pair of neutral Cl and Ca atoms in vacuum, lowest electronic state found by scalar-relativistic r2SCAN -> energy of the HOMO with the atoms 1 Å apart -2.92 eV, energy of the HOMO with the atoms 1.1 Å apart -2.35 eV, energy of the HOMO with the atoms 1.2 Å apart -3.00 eV, energy of the HOMO with the atoms 1.3 Å apart -2.75 eV, energy of the HOMO with the atoms 1.4 Å apart -3.10 eV, energy of the HOMO with the atoms 1.5 Å apart -3.00 eV
an isolated pair of neutral C and Rb atoms, lowest electronic state found by scalar-relativistic r2SCAN -> energy of the HOMO with the atoms 0.9 Å apart -3.93 eV, energy of the HOMO with the atoms 1 Å apart -3.90 eV, energy of the HOMO with the atoms 1.1 Å apart -3.87 eV, energy of the HOMO with the atoms 1.2 Å apart -3.77 eV, energy of the HOMO with the atoms 1.3 Å apart -3.60 eV, energy of the HOMO with the atoms 1.4 Å apart -3.40 eV
pair of neutral Pd and Au atoms in vacuum, lowest electronic state found by scalar-relativistic r2SCAN -> energy of the HOMO with the atoms 0.4 Å apart -4.06 eV, energy of the HOMO with the atoms 0.45 Å apart -4.87 eV, energy of the HOMO with the atoms 0.5 Å apart -5.12 eV, energy of the HOMO with the atoms 0.6 Å apart -6.08 eV, energy of the HOMO with the atoms 0.7 Å apart -6.08 eV, energy of the HOMO with the atoms 0.8 Å apart -6.22 eV
pair of neutral Ti and Fe atoms in vacuum, lowest electronic state found by scalar-relativistic r2SCAN -> energy of the HOMO with the atoms 1.1 Å apart -3.84 eV, energy of the HOMO with the atoms 1.2 Å apart -3.86 eV, energy of the HOMO with the atoms 1.3 Å apart -3.92 eV, energy of the HOMO with the atoms 1.4 Å apart -4.03 eV, energy of the HOMO with the atoms 1.5 Å apart -4.17 eV
pair of neutral B and Kr atoms in vacuum, lowest electronic state found by scalar-relativistic r2SCAN -> energy of the HOMO with the atoms 0.9 Å apart -3.36 eV, energy of the HOMO with the atoms 1 Å apart -3.29 eV, energy of the HOMO with the atoms 1.1 Å apart -3.31 eV, energy of the HOMO with the atoms 1.2 Å apart -3.37 eV, energy of the HOMO with the atoms 1.3 Å apart -3.42 eV, energy of the HOMO with the atoms 1.4 Å apart -3.46 eV
pair of neutral Se and In atoms in vacuum, lowest electronic state found by scalar-relativistic r2SCAN -> energy of the HOMO with the atoms 0.3 Å apart -2.15 eV, energy of the HOMO with the atoms 0.35 Å apart -2.27 eV, energy of the HOMO with the atoms 0.45 Å apart -1.87 eV, energy of the HOMO with the atoms 0.5 Å apart -3.09 eV, energy of the HOMO with the atoms 0.6 Å apart -2.25 eV, energy of the HOMO with the atoms 0.7 Å apart -2.34 eV
pair of neutral V and As atoms in vacuum, lowest electronic state found by scalar-relativistic r2SCAN -> energy of the HOMO with the atoms 2 Å apart -5.00 eV
pair of neutral Sc and Ru atoms in vacuum, lowest electronic state found by scalar-relativistic r2SCAN -> energy of the HOMO with the atoms 0.25 Å apart -6.38 eV, energy of the HOMO with the atoms 0.3 Å apart -6.65 eV, energy of the HOMO with the atoms 0.35 Å apart -5.51 eV, energy of the HOMO with the atoms 0.4 Å apart -5.77 eV, energy of the HOMO with the atoms 0.45 Å apart -3.94 eV, energy of the HOMO with the atoms 0.5 Å apart -1.61 eV
pair of neutral Sc and Se atoms in vacuum, lowest electronic state found by scalar-relativistic r2SCAN -> energy of the HOMO with the atoms 0.6 Å apart -4.19 eV, energy of the HOMO with the atoms 0.7 Å apart -4.72 eV, energy of the HOMO with the atoms 0.8 Å apart -3.50 eV, energy of the HOMO with the atoms 0.9 Å apart -2.33 eV, energy of the HOMO with the atoms 1 Å apart -3.30 eV, energy of the HOMO with the atoms 1.1 Å apart -3.16 eV
pair of neutral Zn and Mo atoms in vacuum, lowest electronic state found by scalar-relativistic r2SCAN -> energy of the HOMO with the atoms 0.3 Å apart -3.99 eV, energy of the HOMO with the atoms 0.35 Å apart -2.76 eV, energy of the HOMO with the atoms 0.4 Å apart -3.69 eV, energy of the HOMO with the atoms 0.45 Å apart -4.20 eV, energy of the HOMO with the atoms 0.5 Å apart -4.32 eV, energy of the HOMO with the atoms 0.6 Å apart -4.23 eV
pair of neutral Si and Nb atoms in vacuum, lowest electronic state found by scalar-relativistic r2SCAN -> energy of the HOMO with the atoms 1.1 Å apart -3.72 eV, energy of the HOMO with the atoms 1.2 Å apart -3.91 eV, energy of the HOMO with the atoms 1.3 Å apart -3.72 eV, energy of the HOMO with the atoms 1.4 Å apart -3.32 eV, energy of the HOMO with the atoms 1.5 Å apart -3.64 eV, energy of the HOMO with the atoms 1.6 Å apart -4.06 eV
an isolated pair of neutral Se and Ag atoms, lowest electronic state found by scalar-relativistic r2SCAN -> energy of the HOMO with the atoms 2.2 Å apart -5.24 eV
pair of neutral Mn and Br atoms in vacuum, lowest electronic state found by scalar-relativistic r2SCAN -> energy of the HOMO with the atoms 2 Å apart -4.42 eV
pair of neutral F and Os atoms in vacuum, lowest electronic state found by scalar-relativistic r2SCAN -> energy of the HOMO with the atoms 0.5 Å apart -4.90 eV, energy of the HOMO with the atoms 0.6 Å apart -4.37 eV, energy of the HOMO with the atoms 0.7 Å apart -3.88 eV, energy of the HOMO with the atoms 0.8 Å apart -3.45 eV, energy of the HOMO with the atoms 0.9 Å apart -3.16 eV, energy of the HOMO with the atoms 1 Å apart -3.01 eV
pair of neutral N and Mg atoms in vacuum, lowest electronic state found by scalar-relativistic r2SCAN -> energy of the HOMO with the atoms 0.3 Å apart -6.88 eV, energy of the HOMO with the atoms 0.35 Å apart -6.51 eV, energy of the HOMO with the atoms 0.4 Å apart -5.62 eV, energy of the HOMO with the atoms 0.45 Å apart -5.48 eV, energy of the HOMO with the atoms 0.5 Å apart -5.71 eV, energy of the HOMO with the atoms 0.6 Å apart -5.35 eV
pair of neutral B and Te atoms in vacuum, lowest electronic state found by scalar-relativistic r2SCAN -> energy of the HOMO with the atoms 1.6 Å apart -6.48 eV, energy of the HOMO with the atoms 1.8 Å apart -6.92 eV
pair of neutral Ar and Nb atoms in vacuum, lowest electronic state found by scalar-relativistic r2SCAN -> energy of the HOMO with the atoms 1.2 Å apart -3.98 eV, energy of the HOMO with the atoms 1.3 Å apart -3.76 eV, energy of the HOMO with the atoms 1.4 Å apart -3.52 eV, energy of the HOMO with the atoms 1.5 Å apart -3.39 eV, energy of the HOMO with the atoms 1.6 Å apart -3.30 eV, energy of the HOMO with the atoms 1.8 Å apart -3.27 eV
an isolated pair of neutral Si and Y atoms, lowest electronic state found by scalar-relativistic r2SCAN -> energy of the HOMO with the atoms 0.5 Å apart -4.18 eV, energy of the HOMO with the atoms 0.6 Å apart -3.60 eV, energy of the HOMO with the atoms 0.7 Å apart -3.60 eV, energy of the HOMO with the atoms 0.8 Å apart -4.11 eV, energy of the HOMO with the atoms 0.9 Å apart -3.16 eV, energy of the HOMO with the atoms 1 Å apart -3.79 eV
an isolated pair of neutral Na and Ir atoms, lowest electronic state found by scalar-relativistic r2SCAN -> energy of the HOMO with the atoms 0.25 Å apart -7.26 eV, energy of the HOMO with the atoms 0.3 Å apart -6.89 eV, energy of the HOMO with the atoms 0.35 Å apart -6.97 eV, energy of the HOMO with the atoms 0.4 Å apart -6.96 eV, energy of the HOMO with the atoms 0.45 Å apart -6.76 eV, energy of the HOMO with the atoms 0.5 Å apart -6.21 eV
pair of neutral As and Lu atoms in vacuum, lowest electronic state found by scalar-relativistic r2SCAN -> energy of the HOMO with the atoms 0.8 Å apart -4.20 eV, energy of the HOMO with the atoms 0.9 Å apart -3.26 eV, energy of the HOMO with the atoms 1 Å apart -3.91 eV, energy of the HOMO with the atoms 1.1 Å apart -3.99 eV, energy of the HOMO with the atoms 1.2 Å apart -3.51 eV, energy of the HOMO with the atoms 1.3 Å apart -4.11 eV
isolated O⁰–O⁰ atom pair, lowest electronic state found by scalar-relativistic r2SCAN -> energy of the HOMO with the atoms 0.8 Å apart -1.99 eV, energy of the HOMO with the atoms 0.9 Å apart -3.59 eV, energy of the HOMO with the atoms 1 Å apart -5.10 eV, energy of the HOMO with the atoms 1.1 Å apart -6.37 eV
pair of neutral Si and Cd atoms in vacuum, lowest electronic state found by scalar-relativistic r2SCAN -> energy of the HOMO with the atoms 1.1 Å apart -5.45 eV, energy of the HOMO with the atoms 1.2 Å apart -5.57 eV, energy of the HOMO with the atoms 1.3 Å apart -5.67 eV, energy of the HOMO with the atoms 1.4 Å apart -5.75 eV, energy of the HOMO with the atoms 1.5 Å apart -5.63 eV, energy of the HOMO with the atoms 1.6 Å apart -5.51 eV
an isolated pair of neutral F and Co atoms, lowest electronic state found by scalar-relativistic r2SCAN -> energy of the HOMO with the atoms 1.5 Å apart -4.76 eV
pair of neutral Cu and Rb atoms in vacuum, lowest electronic state found by scalar-relativistic r2SCAN -> energy of the HOMO with the atoms 1.2 Å apart -3.39 eV, energy of the HOMO with the atoms 1.3 Å apart -3.36 eV, energy of the HOMO with the atoms 1.4 Å apart -3.34 eV, energy of the HOMO with the atoms 1.5 Å apart -3.33 eV, energy of the HOMO with the atoms 1.6 Å apart -3.35 eV, energy of the HOMO with the atoms 1.8 Å apart -3.42 eV
pair of neutral H and Br atoms in vacuum, lowest electronic state found by scalar-relativistic r2SCAN -> energy of the HOMO with the atoms 0.05 Å apart -9.49 eV, energy of the HOMO with the atoms 0.07 Å apart -9.47 eV, energy of the HOMO with the atoms 0.1 Å apart -9.43 eV, energy of the HOMO with the atoms 0.125 Å apart -9.37 eV, energy of the HOMO with the atoms 0.15 Å apart -9.31 eV, energy of the HOMO with the atoms 0.2 Å apart -9.22 eV
pair of neutral Ar and Cd atoms in vacuum, lowest electronic state found by scalar-relativistic r2SCAN -> energy of the HOMO with the atoms 0.25 Å apart -8.06 eV, energy of the HOMO with the atoms 0.3 Å apart -7.46 eV, energy of the HOMO with the atoms 0.35 Å apart -5.47 eV, energy of the HOMO with the atoms 0.4 Å apart -3.66 eV, energy of the HOMO with the atoms 0.5 Å apart -2.16 eV, energy of the HOMO with the atoms 0.6 Å apart -2.76 eV
pair of neutral Re and Au atoms in vacuum, lowest electronic state found by scalar-relativistic r2SCAN -> energy of the HOMO with the atoms 0.45 Å apart -4.53 eV, energy of the HOMO with the atoms 0.5 Å apart -3.35 eV, energy of the HOMO with the atoms 0.6 Å apart -3.88 eV, energy of the HOMO with the atoms 0.7 Å apart -4.97 eV, energy of the HOMO with the atoms 0.8 Å apart -5.04 eV, energy of the HOMO with the atoms 0.9 Å apart -5.04 eV
pair of neutral Na and Sb atoms in vacuum, lowest electronic state found by scalar-relativistic r2SCAN -> energy of the HOMO with the atoms 0.5 Å apart -5.07 eV, energy of the HOMO with the atoms 0.6 Å apart -4.92 eV, energy of the HOMO with the atoms 0.7 Å apart -5.14 eV, energy of the HOMO with the atoms 0.8 Å apart -5.35 eV, energy of the HOMO with the atoms 0.9 Å apart -5.65 eV, energy of the HOMO with the atoms 1 Å apart -5.19 eV
pair of neutral Zr and Re atoms in vacuum, lowest electronic state found by scalar-relativistic r2SCAN -> energy of the HOMO with the atoms 0.8 Å apart -2.41 eV, energy of the HOMO with the atoms 0.9 Å apart -2.69 eV, energy of the HOMO with the atoms 1 Å apart -2.80 eV, energy of the HOMO with the atoms 1.1 Å apart -2.83 eV, energy of the HOMO with the atoms 1.2 Å apart -2.89 eV, energy of the HOMO with the atoms 1.3 Å apart -3.01 eV
pair of neutral Be and Si atoms in vacuum, lowest electronic state found by scalar-relativistic r2SCAN -> energy of the HOMO with the atoms 1.2 Å apart -5.45 eV, energy of the HOMO with the atoms 1.3 Å apart -5.07 eV, energy of the HOMO with the atoms 1.4 Å apart -4.76 eV, energy of the HOMO with the atoms 1.5 Å apart -5.26 eV, energy of the HOMO with the atoms 1.6 Å apart -5.40 eV, energy of the HOMO with the atoms 1.8 Å apart -5.53 eV
an isolated pair of neutral B and Pt atoms, lowest electronic state found by scalar-relativistic r2SCAN -> energy of the HOMO with the atoms 0.2 Å apart -4.95 eV, energy of the HOMO with the atoms 0.25 Å apart -4.88 eV, energy of the HOMO with the atoms 0.3 Å apart -4.32 eV, energy of the HOMO with the atoms 0.35 Å apart -4.00 eV, energy of the HOMO with the atoms 0.4 Å apart -3.80 eV, energy of the HOMO with the atoms 0.45 Å apart -3.70 eV
pair of neutral Na and Nb atoms in vacuum, lowest electronic state found by scalar-relativistic r2SCAN -> energy of the HOMO with the atoms 1.1 Å apart -3.34 eV, energy of the HOMO with the atoms 1.2 Å apart -3.81 eV, energy of the HOMO with the atoms 1.3 Å apart -3.89 eV, energy of the HOMO with the atoms 1.4 Å apart -3.76 eV, energy of the HOMO with the atoms 1.5 Å apart -3.67 eV, energy of the HOMO with the atoms 1.6 Å apart -3.61 eV